{"compound": "V2MoFe", "space_group": "Fm-3m", "method": "r2SCAN meta-GGA", "ν (Hill average)": 0.289, "longitudinal sound velocity v_l (polycrystalline) [km s⁻¹]": 7.001, "isotropic aggregate V_S [km s⁻¹]": 3.816, "elastic Debye temperature θ_D [K]": 541.0}